Within r²SCAN+rVV10, triclinic Se2F in P1, No. 1 is found to have a computed band gap of 1.2 eV. Within HSE06, tetragonal Na5Pr4Ge4O16F in I-4, No. 82 (remark: 4f levels left out) is found to have a computed band gap of 5.6 eV. Within HSE06, triclinic C12H8O4 in P-1, No. 2 is found to have a computed band gap of 3.1 eV. Within HSE06, RbTbP4O12 in P21/c (remark: 4f levels left out) is found to have a computed band gap of 7.6 eV. Within HSE06, triclinic C14H11N3O2 in P-1, No. 2 is found to have a computed band gap of 2.9 eV. monoclinic La3Y2NbN6 in C2/m, No. 12 was studied in HSE06, where its computed band gap equals 0.0 eV. Within HSE06, monoclinic Rb2NaAl6F21 in C2, No. 5 is found to have a computed band gap of 9.6 eV. Within r2SCAN, hexagonal Co5ZnGe3 in P6_3/mcm, No. 193 is found to have a computed band gap of 0.0 eV. tetragonal LaFeRhGe2 in I-4m2, No. 119 was studied in HSE06, where its computed band gap equals 0.0 eV. Within HSE06, RbZn2NpBr8 in R-3 is found to have a computed band gap of 3.8 eV. Within HSE06, AuHfN in R-3m is found to have a computed band gap of 0.1 eV. Within HSE06, rhombohedral RbK2TlBr6 in R3, No. 146 is found to have a computed band gap of 2.9 eV. Ag3Se2 in C2/m was studied in r2SCAN, where its computed band gap equals 0.0 eV. orthorhombic Hg2CdS3 in Cmc2_1, No. 36 was studied in GW (G0W0@r²SCAN), where its computed band gap equals 0.9 eV. monoclinic Sr2ZnPoO6 in C2/m, No. 12 was studied in HSE06, where its computed band gap equals 1.6 eV. cubic VMnFeGe in F-43m, No. 216 was studied in HSE06, where its computed band gap equals 0.8 eV. trigonal RbInThBr6 in P-31c, No. 163 was studied in r²SCAN+rVV10, where its computed band gap equals 3.4 eV. trigonal Cu2ScInO4 in P-3m1, No. 164 was studied in HSE06, where its computed band gap equals 2.1 eV. MnZr5N6 in C2/m was studied in HSE06, where its computed band gap equals 0.0 eV. Within r2SCAN, rhombohedral AuTi5N4 in R-3m, No. 166 is found to have a computed band gap of 0.0 eV. monoclinic MnWMoO6 in Pc, No. 7 was studied in r²SCAN+U, where its computed band gap equals 1.0 eV. Within HSE06, triclinic FeGe4P4 in P1, No. 1 is found to have a computed band gap of 1.7 eV. Within r2SCAN, tetragonal WPd2 in I4/mmm, No. 139 is found to have a computed band gap of 0.0 eV. orthorhombic Hf2Rh3Pt3 in Pmmm, No. 47 was studied in r2SCAN, where its computed band gap equals 0.0 eV. Within HSE06, monoclinic Cu3(SeO3)2Cl2 in C2/m, No. 12 is found to have a computed band gap of 3.2 eV. orthorhombic Pt6Zn5Al in Immm, No. 71 was studied in r2SCAN, where its computed band gap equals 0.0 eV. Within HSE06, tetragonal Cd2SbBr in I-42d, No. 122 is found to have a computed band gap of 1.2 eV. Within HSE06, Ag2In2Se3S in C2 is found to have a computed band gap of 1.2 eV. monoclinic GaZrF5 in P2_1/c, No. 14 was studied in HSE06, where its computed band gap equals 4.3 eV. Within HSE06, Ba3Gd2O7 in I4/mmm is found to have a computed band gap of 0.0 eV. Within r2SCAN, cubic TaAl10 in Fd-3m, No. 227 is found to have a computed band gap of 0.0 eV. hexagonal K3GdSi2O7 in P6_3/mcm, No. 193 was studied in HSE06, where its computed band gap equals 5.2 eV.